At the HISS level, interstitial H near the SiO2/Si(001) interface (0.5 Å into the Si from interface 1, bonded to 1 O at charge +1, bonded to 1 Si at charge -1, Fermi level at the VBM of Si, against H2 molecules) (remark: one site in one model; not checked against measurements) shows a defect formation energy in charge state 0 of 1.35 eV.